Simulation summary

| compound | space group | case | experimental value | theory | remark | result |
|---|---|---|---|---|---|---|
| C3H6N2S | P2_1/c | - | - | PET-OMAD-S+D3(BJ) (machine-learned potential) | doubtful: the cells may differ in a second way, such as a distortion that only some of them made, so their differences needn't come from the stated change; without LO-TO splitting | highest zone-center phonon 3365 cm⁻¹ |
| HfTiPtS6 | Cm | - | - | LDA | - | hole mass (harmonic mean over directions) 0.996 m_e |
| zinc telluride (ZnTe) | - | - | bulk modulus 51 GPa (cubic ZnS type, mean cation polyhedral modulus, equals crystal's by symmetry) | PBEsol | - | bulk modulus 51 GPa |
| NbPb2ScO6 | Amm2 | - | - | r2SCAN | - | volume 14.0 Å³ per atom |
| CoMo5Ti2 | Pmmm | uniaxially strained by +2% along [100] | - | EAM (force field) | - | volume 15.8 Å³ per atom |
| ZnAu5Sr | I-4m2 | - | - | TM | - | calculated band gap 0.00 eV |
| RuSr2S4 | I4/mmm | 4 GPa | - | vdW-DF-cx | - | volume 21.2 Å³ per atom |
| TaW7 | P4/mmm | - | - | EAM (force field) | - | volume 16.1 Å³ per atom |
| Al5PtCo2Rh2 | C2/m | - | - | r2SCAN | doubtful: it includes the strain energy of another functional's geometry | formation energy -0.87 eV per atom |
| FeMn | R-3m | - | - | PBEsol | - | formation energy 0.03 eV per atom |
| tin(II) telluride (SnTe) | Pnma | uniaxially strained by -0.5% along [010] | - | rev-vdW-DF2 | - | density of states within about 0.2 eV of the Fermi level 0.025 states/eV per atom |
| Fe6TiGe6 | Immm | in the MnFe6Ge6 lattice | - | r2SCAN | - | mean distance to the nearest neighbour 2.508 Å; mean distance from the Ti site to its 20 nearest neighbours 3.069 Å |
| MnScBr5 | C2/c | - | - | HISS | - | largest spin moment on one atom 4.615 μB |
| CsCl-type scandium arsenide | Pm-3m | - | ScAs (NaCl structure, Fm-3m): formation enthalpy -65.2 kcal/mol | rSCAN | - | formation energy -1.02 eV per atom |
| TaFeN4 | P21212 | on the lattice of FeRuN4 | - | vdW-DF2 | - | density of states within about 0.4 eV of the Fermi level 0.483 states/eV per atom |
| ZnMn2TiO6 | R3 | -0.75% biaxial strain in the (0001) plane | - | HSE06 | - | magnetic moment 0.20 μB per atom |
| Al2NaS3I | Cm | - | - | TASK | - | electron effective mass 0.57 electron masses |
| Ca3BaGe4O12 | Pm | - | - | r2SCAN | doubtful: it includes the strain energy of another functional's geometry | formation energy -2.44 eV per atom |
| RbKC2O2 | Cmcm | -3% uniaxial strain along [010] | - | CHGNet 0.3.0 (machine-learned potential) | - | energy relative to the unstrained cell 4.243 meV/atom; uniaxial stress, positive in tension -2.585 GPa |
| GaIn5N5As | Cm | +1% (001) biaxial strain | - | r2SCAN | - | lattice constant a 13.61 Å; lattice constant b 3.614 Å; lattice constant c 8.480 Å; density 6.524 g/cm³; mean distance to the nearest neighbour 2.164 Å; shortest distance from Ga to its first shell of neighbours 2.024 Å |
| Ni6CuAgGa4 | I4/mmm | - | - | PBEsol | - | elastic constant C33 183.3 GPa; elastic constant C44 102.7 GPa; Poisson's ratio (Hill average) 0.389; longitudinal speed of sound in a polycrystal 4.981 km/s; transverse speed of sound in a polycrystal 2.124 km/s; elastic Debye temperature 312.5 K |
| Lu2Ba2Se5 | Ima2 | - | - | SevenNet-0 (machine-learned potential) | - | lowest optical phonon at the zone centre (negative if imaginary) 34.46 cm⁻¹ |
| In4Ba4AsP3 | Pm | - | - | r2SCAN | - | volume 30.9 Å³ per atom |
| BiSnY4S2 | P2/m | - | - | HSE03 | - | calculated band gap 0.00 eV |